Formula  Symmetry  Case  Theory  Remark  Result
ScGaP2O8  P-4  biaxially strained by -1% in the (001) plane  PBE  doubtful: it includes the strain energy of another functional's geometry  energy relative to the unstrained cell 1.202 meV/atom
PbTiCSe  R3m  biaxially strained by +0.75% in the (0001) plane  rev-vdW-DF2  -  energy relative to the unstrained cell 0.554 meV/atom; mean in-plane stress, positive in tension 0.534 GPa
InFe2GaO6  P-3m1  under biaxial strain of +1.5% in the (10-10) plane, other dimensions fixed  MACE-MPA-0 (machine-learned potential)  -  energy relative to the unstrained cell 4.849 meV/atom; mean in-plane stress, positive in tension 4.282 GPa
AlGaHfMoO8  Cm  biaxially strained by +2.4% in the (010) plane  PBEsol  -  energy relative to the unstrained cell 13.17 meV/atom; mean in-plane stress, positive in tension 7.017 GPa